formula, space group, theory, result
Sc4FePd3 intermetallic, P4/mmm, r²SCAN, principal component of the electric field gradient at the iron site 0.76 ×10²¹ V/m²; EFG asymmetry (Fe) 0.00
YAu2Al, R-3m, r²SCAN, imaginary part of the interband dielectric function at 3 eV 10; imaginary part of the interband dielectric function at 5 eV 7.7